Simulation summary

Formula & Theory & Result \\
\hline
Cd$_{0.6875}$Zn$_{0.3125}$Se/Hg$_{0.25}$Zn$_{0.25}$Cd$_{0.1875}$Mg$_{0.3125}$Se heterostructure on InP(001) & HSE06 + spin-orbit coupling & conduction-band edge of Hg0.25Zn0.25Cd0.1875Mg0.3125Se above that of Cd0.6875Zn0.3125Se -0.0833 eV; valence-band edge of Cd0.6875Zn0.3125Se above that of Hg0.25Zn0.25Cd0.1875Mg0.3125Se 0.0744 eV; computed E$_g$(Cd0.6875Zn0.3125Se) 1.56 eV; computed E$_g$(Hg$_{0.25}$Zn$_{0.25}$Cd$_{0.1875}$Mg$_{0.3125}$Se) 1.55 eV \\
In0.8125Ga0.1875As/In0.5625Al0.1875Ga0.25As on In0.625Al0.375As(001) & HSE06 + spin-orbit coupling & conduction-band edge of In$_{0.5625}$Al$_{0.1875}$Ga$_{0.25}$As above that of In$_{0.8125}$Ga$_{0.1875}$As 0.271 eV; valence-band edge of In$_{0.8125}$Ga$_{0.1875}$As above that of In$_{0.5625}$Al$_{0.1875}$Ga$_{0.25}$As 0.142 eV; computed E$_g$(In$_{0.8125}$Ga$_{0.1875}$As) 0.412 eV; computed E$_g$(In$_{0.5625}$Al$_{0.1875}$Ga$_{0.25}$As) 0.825 eV \\
β-Ga2O3/β-Ga1.75Al0.25O3 heterostructure on β-Ga1.75Al0.25O3(001) & a dielectric-dependent hybrid + spin-orbit coupling & conduction-band edge of β-Ga1.75Al0.25O3 above that of β-Ga2O3 0.181 eV; computed E$_g$(β-Ga$_2$O$_3$) 5.10 eV; computed E$_g$(β-Ga1.75Al0.25O3) 5.30 eV \\
InSb$_{0.4375}$P$_{0.5625}$/Al$_{0.75}$In$_{0.25}$Sb heterostructure on In$_{0.125}$Al$_{0.875}$Sb(001) & HSE06 + spin-orbit coupling & conduction-band edge of Al0.75In0.25Sb above that of InSb0.4375P0.5625 1.05 eV; valence-band edge of InSb0.4375P0.5625 above that of Al0.75In0.25Sb -0.0970 eV; computed E$_g$(InSb0.4375P0.5625) 0.455 eV; computed E$_g$(Al0.75In0.25Sb) 1.41 eV \\